Calculated properties

Au₂PtLa [C2/c, monoclinic]
functional: MACE-MPA-0 (machine-learned potential)
remark: without LO-TO splitting
highest-frequency Γ mode without LO–TO splitting: 148 cm^-1

CsInMo2O8 [P-3m1]
functional: MACE-MPA-0 (machine-learned potential)
volume per atom: 22.3 Å3/atom

Fe₂CrTe₄ [C2/m, monoclinic]
functional: DFT (PBEsol)
N(E) within ~0.2 eV of EF: 0.568 states/eV per atom
spin polarization near EF: 37.87 %
largest atomic spin magnetic moment: 2.206 Bohr magnetons

ScIn₃O₆ [R-3, rhombohedral], strained +3.6% in shear between [11-20] and [0001]
functional: r2SCAN meta-GGA
mean distance to the closest neighbouring atom: 2.110 Å
distance from indium to the closest atom in its first coordination shell: 2.121 Å
longest In bond length in the first coordination shell: 2.287 Å

PtNbMo₂Se₈ [P2/m, monoclinic], under an applied pressure of 2 GPa
functional: r²SCAN+rVV10
N(E) within ~0.4 eV of EF: 0.572 states/eV per atom

PbCdS2 [P3m1]
functional: HSE06@PBE
calculated Eg (direct): 2.506 eV

Al₂NiCo [Fm-3m, cubic]
functional: EAM (force field)
volume per atom: 13.2 Å3/atom

GaCoRuMn [R3m, rhombohedral], constrained to the MnRuIrGa lattice
functional: HSE06 hybrid DFT
calculated bandgap energy: 0.00 eV

Al₃PtIrMo₃ [P3, trigonal], P3 atomic arrangement with 50% mixed pairs
functional: MACE-MPA-0 (machine-learned potential)
heat of formation: -0.30 eV atom⁻¹

W₂PbSrS₈ [I-4, tetragonal]
functional: HSE06 hybrid DFT
crystal density: 4.859 g/cm³
mean distance to the closest neighbouring atom: 2.329 Å
cell parameter a: 6.288 Å
lattice constant c: 15.88 Å
mean radius of the first coordination shell around the sulfur site: 2.187 Å

Hf₂SnS₅Te [P3m1, trigonal]
functional: rMS-RPBEl
remark: doubtful: it includes the strain energy of another functional's geometry
heat of formation: -0.76 eV atom⁻¹

AlTi₂N [P6₃/mmc, hexagonal]
functional: BLYP
N(E) within ~0.2 eV of EF: 0.474 states/eV per atom